Within HSE06+D3, Tl3SbTeSe2 [P212121] is found to have a calculated smallest direct gap of 1.40 eV, a theoretical density of 8.13 g/cm^3 and a decomposition energy (negative if stable) of 20 meV per atom.
Within DFT-HSE06, TlSrLuO4 [Pnma, no. 62] is found to have a calculated smallest direct gap of 3.06 eV.
Within DFT-HSE06, PbFCl-type calcium fluorochloride is found to have a calculated smallest direct gap of 7.26 eV.
ferroelastic lead phosphate was studied in DFT-HSE06, where its calculated smallest direct gap equals 4.98 eV.
GaZrTaO6 [P42nm, no. 102] was studied in PBE+D3, where its calculated smallest direct gap equals 2.52 eV.
defect chalcopyrite mercury gallium telluride [I-4, no. 82] was studied in DFT-HSE06, where its calculated smallest direct gap equals 1.53 eV.
thallium(III) chloride [R-3c, no. 167] was studied in DFT-HSE06, where its calculated smallest direct gap equals 1.98 eV.
KLa2AgS4 [R3m, no. 160] was studied in DFT-r2SCAN, where its calculated smallest direct gap equals 2.71 eV.